## NbO12Sr4Ti3 in Im-3m
r2SCAN+U results
elastic constant (C11): 355 GPa
elastic constant (C12): 103 GPa
elastic constant (C44): 107 GPa

## Ca2MgRh2Sn3 in Cm
r2SCAN results
elastic constant (C11): 96.5 GPa
elastic constant (C12): 40.5 GPa
elastic constant (C13): 45.8 GPa
elastic constant (C22): 132 GPa
elastic constant (C23): 68.6 GPa
elastic constant (C33): 104 GPa

## AsCrS in Pca2_1
r2SCAN results
elastic constant (C44): 58.7 GPa
elastic constant (C55): 56.6 GPa
elastic constant (C66): 58.5 GPa

## GaMg3Rh2Y3 in P-62m
r2SCAN results
elastic constant (C11): 101 GPa
elastic constant (C12): 51.9 GPa
elastic constant (C13): 72.0 GPa
elastic constant (C33): 95.8 GPa
elastic constant (C44): 41.4 GPa

## Au8GaZn2 in C2/m
r2SCAN results
elastic constant (C11): 168 GPa
elastic constant (C12): 117 GPa
elastic constant (C13): 101 GPa
elastic constant (C22): 160 GPa
elastic constant (C23): 127 GPa
elastic constant (C33): 132 GPa

## C36H34CoN2O6 in P-1
r2SCAN+rVV10 results
elastic constant (C44): 9.4 GPa
elastic constant (C55): 8.0 GPa
elastic constant (C66): 10.8 GPa
elastic constant (C14): -0.2 GPa
elastic constant (C15): -0.5 GPa
elastic constant (C16): 2.2 GPa

## Ag3GaAl2 in Pmmn
r2SCAN results
elastic constant (C44): 36.1 GPa
elastic constant (C55): 47.9 GPa
elastic constant (C66): 32.9 GPa

## BaGeIrO6 in P312
r2SCAN results
elastic constant (C11): 213 GPa
elastic constant (C12): 106 GPa
elastic constant (C13): 59.4 GPa
elastic constant (C33): 129 GPa
elastic constant (C44): 36.7 GPa
elastic constant (C15): -17.3 GPa

## Ba2CdP2 in Cmc2_1
r2SCAN+rVV10 results
elastic constant (C11): 90.0 GPa
elastic constant (C12): 26.1 GPa
elastic constant (C13): 28.7 GPa
elastic constant (C22): 66.2 GPa
elastic constant (C23): 32.4 GPa
elastic constant (C33): 62.4 GPa

## Sc6As3PS2 in C2/m
r2SCAN results
elastic constant (C44): 89.6 GPa
elastic constant (C55): 60.0 GPa
elastic constant (C66): 57.8 GPa
elastic constant (C15): 14.5 GPa
elastic constant (C25): -8.2 GPa
elastic constant (C35): -6.6 GPa

## AgNb6Pt in Pm-3
r2SCAN results
elastic constant (C11): 363 GPa
elastic constant (C12): 111 GPa
elastic constant (C44): 56.4 GPa

## CaCd2 in Imma
r2SCAN results
elastic constant (C11): 88.4 GPa
elastic constant (C12): 23.9 GPa
elastic constant (C13): 31.1 GPa
elastic constant (C22): 49.1 GPa
elastic constant (C23): 37.8 GPa
elastic constant (C33): 67.4 GPa

## BaCa2Y6O12 in P-6
r2SCAN results
elastic constant (C11): 205 GPa
elastic constant (C12): 73.4 GPa
elastic constant (C13): 78.5 GPa
elastic constant (C33): 285 GPa
elastic constant (C44): 56.1 GPa

## Tl2Cu(SO4)2·6H2O in P2_1/c
r2SCAN results
elastic constant (C11): 42.7 GPa
elastic constant (C12): 20.1 GPa
elastic constant (C13): 25.5 GPa
elastic constant (C22): 42.7 GPa
elastic constant (C23): 17.4 GPa
elastic constant (C33): 39.9 GPa

## O13V6 in C2/m
r2SCAN+U results
elastic constant (C11): 307 GPa
elastic constant (C12): 144 GPa
elastic constant (C13): 95.4 GPa
elastic constant (C22): 355 GPa
elastic constant (C23): 100 GPa
elastic constant (C33): 275 GPa

## CRh3Y in Pm-3m
r2SCAN results
elastic constant (C11): 326 GPa
elastic constant (C12): 157 GPa
elastic constant (C44): 80.4 GPa